DFT results

At the PBEsol level, the (101) surface of Co3PdNi2 (space group P4/mmm) (7.3 Å film) shows a mean nearest-neighbor separation of 2.375 Å, a geometric slab thickness excluding atomic radii of 6.160 Å and a minimum nearest-neighbour distance of 2.299 Å. According to r²SCAN, the (110) facet of GaNi2V (space group P4/mmm) (t_film = 3.7 Å) has a mean nearest-neighbor separation of 2.407 Å, a geometric slab thickness excluding atomic radii of 2.508 Å and a minimum nearest-neighbour distance of 2.348 Å. According to r²SCAN, the (010) facet of NiRhY4 (space group C2/c) (t_film = 13.1 Å) has a mean nearest-neighbor separation of 2.742 Å, a geometric slab thickness excluding atomic radii of 11.32 Å and a minimum nearest-neighbour distance of 2.648 Å. According to r²SCAN, the (100) facet of Ag2BaGaGe (space group P4/nmm) (t_film = 9.1 Å) has a mean nearest-neighbor separation of 2.793 Å, a geometric slab thickness excluding atomic radii of 7.041 Å and a minimum nearest-neighbour distance of 2.577 Å. At the HSE06 level, the (010) surface of LiLa2SbO6 (space group P21/c) (11.5 Å film) shows a mean nearest-neighbor separation of 2.035 Å, a geometric slab thickness excluding atomic radii of 10.71 Å and a minimum nearest-neighbour distance of 1.913 Å. At the r²SCAN level, the (100) surface of LaPd2SbP (space group P4/nmm) (4.5 Å film) shows a mean nearest-neighbor separation of 2.641 Å, a geometric slab thickness excluding atomic radii of 2.845 Å and a minimum nearest-neighbour distance of 2.465 Å. At the HSE06+D3 level, a sheet of SnPt2O6 (space group C2/m) (2 layers) shows a mean nearest-neighbor separation of 2.020 Å, a vertical distance between the top and bottom atoms of 6.370 Å and an average interlayer spacing of 4.421 Å. At the PBEsol level, the (100) facet of InPd2Pu2 (space group P4/mbm) (t_film = 7.4 Å) (remark: not the ground state) shows a mean nearest-neighbor separation of 2.813 Å, a geometric slab thickness excluding atomic radii of 6.054 Å and a minimum nearest-neighbour distance of 2.770 Å. According to PBEsol, the (001) surface of HoCoGe2 (space group Cmcm) (4.1 Å film) has a mean nearest-neighbor separation of 2.465 Å, a geometric slab thickness excluding atomic radii of 2.968 Å and a minimum nearest-neighbour distance of 2.327 Å. At the r²SCAN level, the (010) facet of AlHf2Nb (space group Cmcm) (t_film = 14.8 Å) shows a mean nearest-neighbor separation of 2.865 Å, a geometric slab thickness excluding atomic radii of 12.78 Å and a minimum nearest-neighbour distance of 2.818 Å. At the HSE06 level, the (010) facet of AgAuK2S2 (space group C2/m) (t_film = 9.5 Å) shows a mean nearest-neighbor separation of 2.632 Å, a geometric slab thickness excluding atomic radii of 6.704 Å and a minimum nearest-neighbour distance of 2.321 Å. According to PBEsol, the (100) facet of Fe4GaZn (space group C2/m) (t_film = 7.0 Å) (remark: doubtful: the cells may differ in a second way, such as a distortion that only some of them made, so their differences needn't come from the stated change) has a mean nearest-neighbor separation of 2.405 Å, a geometric slab thickness excluding atomic radii of 5.147 Å and a minimum nearest-neighbour distance of 2.361 Å. According to PBEsol, the (010) facet of AsSeY (space group Pnma) (t_film = 3.9 Å) has a mean nearest-neighbor separation of 2.677 Å, a geometric slab thickness excluding atomic radii of 3.281 Å and a minimum nearest-neighbour distance of 2.583 Å. According to HSE06, the (001) facet of Cu2Na2S4Zr (space group C2/m) (t_film = 19.5 Å) has a mean nearest-neighbor separation of 2.459 Å, a geometric slab thickness excluding atomic radii of 17.89 Å and a minimum nearest-neighbour distance of 2.269 Å. According to r²SCAN, the (010) facet of Ba2Cu2HfS5 (space group C2/m) (t_film = 5.8 Å) has a mean nearest-neighbor separation of 2.446 Å, a geometric slab thickness excluding atomic radii of 4.538 Å and a minimum nearest-neighbour distance of 2.190 Å. At the r²SCAN level, the (100) surface of La2Sb (space group Pnma) (10.3 Å film) shows a mean nearest-neighbor separation of 3.265 Å, a geometric slab thickness excluding atomic radii of 9.711 Å and a minimum nearest-neighbour distance of 3.201 Å.